4H-silicon carbide, boron at the silicon position next to chlorine at the carbon position, 4H polytype, charge +1, spin 1/2, on the hexagonal site of C and the quasi-cubic site of Si, about C1 symmetry, nucleus: Si with 4 C at 1.89 to 1.91 Å and 1 Si at 2.64 Å, 2.64 Å from the atom with the most spin / hybrid DFT (HSE06) (remark: the isotropic part lacks core polarization) / smallest-magnitude principal value of the ²⁹Si hyperfine tensor: -0.47 MHz / ²⁹Si hyperfine parameter A2 (principal values ordered by magnitude): -0.77 MHz / ²⁹Si principal hyperfine coupling constant of largest magnitude: -5.00 MHz